PET-OMat-S (machine-learned potential) predicts that Ti₃Mo₃Cu₇ intermetallic in No. 160 has a lowest optical-branch frequency at the BZ center (negative for an imaginary mode) of 83.80 cm^-1. MACE-MPA-0 (machine-learned potential) gives CaSrSn₂O₆ (calcium strontium tin oxide) in No. 25 a lowest optical-branch frequency at the BZ center (negative for an imaginary mode) of 58.31 cm^-1. AM05 predicts that BaAl₄ intermetallic in No. 139 has a lowest optical-branch frequency at the BZ center (negative for an imaginary mode) of 81.78 cm^-1. RPBE predicts that HfTeF2 in P4/mmm (+2% biaxial strain in the (001) plane) has a lowest optical-branch frequency at the BZ center (negative for an imaginary mode) of -112.2 cm^-1. PBE predicts that AgAl intermetallic in No. 59 has a lowest optical-branch frequency at the BZ center (negative for an imaginary mode) of 90.60 cm^-1. rigid-ion Morse (force field) gives BaCaTi₂O₆ (barium calcium titanium oxide) in No. 99 (remark: doubtful: it relaxed to a cell whose proportions differ from the given one's by over 8%) a lowest optical-branch frequency at the BZ center (negative for an imaginary mode) of 87.93 cm^-1. PET-OMat-S (machine-learned potential) predicts that SrSnO₃ (strontium tin oxide) in No. 74 (-4.5% (001) biaxial strain, out-of-plane dimension fixed) has a lowest optical-branch frequency at the BZ center (negative for an imaginary mode) of 105.8 cm^-1. SevenNet-0+D3(BJ) (machine-learned potential) predicts that BiInGa₂O₆ (bismuth indium gallium oxide) in No. 164 has a lowest optical-branch frequency at the BZ center (negative for an imaginary mode) of 62.01 cm^-1. CHGNet 0.3.0+D3(BJ) (machine-learned potential) gives ordered Cd₀.₅Hg₀.₅S in No. 115 ([110], [001] shear strain component = +4.5%) a lowest optical-branch frequency at the BZ center (negative for an imaginary mode) of 27.86 cm^-1. r²SCAN predicts that TiW intermetallic in No. 65 (uniaxial [010] strain of +3%) has a lowest optical-branch frequency at the BZ center (negative for an imaginary mode) of 146.1 cm^-1. PET-OMAD-S (machine-learned potential) gives CuPt-ordered InP₀.₅As₀.₅ (uniaxial [0001] strain of -0.5%) a lowest optical-branch frequency at the BZ center (negative for an imaginary mode) of 46.60 cm^-1. MACE-MPA-0 (machine-learned potential) gives Sr₂LaIrO₆ (strontium lanthanum iridium oxide) in No. 148 a lowest optical-branch frequency at the BZ center (negative for an imaginary mode) of 79.51 cm^-1.